(111)-oriented CoSi₂ with a bare surface ending in the atomic planes Si, Co, Si, surface Co atom (bonded to 7 Si, and to Si of the adsorbate; 0.4 Å below the adsorbate-free surface's top heavy atom) beside reacted Si2Cl6 (split into Cl5Si2 (on Co) and Cl (on Co and Si)), adsorption density 0.91 nm⁻² by r²SCAN ΔSCF on r²SCAN+rVV10 geometries (remark: its lab check passed, but had no case like this; its calibration, in a metal, may not carry over; other products may be lower) -> Co 2p3/2 binding energy (referenced to the Fermi level, calibrated to one measured line) 778.69 eV
clean Co(0001), surface Co atom (bonded to 9 Co, and to Cl of the adsorbate; 0.1 Å above the adsorbate-free surface's top heavy atom) beside intact adsorbed SiMe3Cl, adsorption density 1.19 nm⁻² by PBEsol ΔSCF on r²SCAN+rVV10 geometries (remark: its lab check passed, but had no case like this; its calibration, in a metal, may not carry over; at best metastable, as a reacted form is lower; about the mean of a spin-split line) -> Co 2p3/2 binding energy (referenced to the Fermi level, calibrated to one measured line) 778.16 eV